DFT results

Within DFT (r2SCAN), Al2CuY [Cmcm, no. 63] is found to have a reflectance (λ = 450 nm) of 43 %, a reflectance (λ = 550 nm) of 43 %, a reflectance (λ = 633 nm) of 44 % and a reflectance (λ = 650 nm) of 45 %.
Within r2SCAN+rVV10, C9H9BrO [P21/c] is found to have an average C Bader charge of 0.03 e, an average H Bader charge of 0.12 e, an average O Bader charge of -1.22 e and an average Br Bader charge of -0.19 e.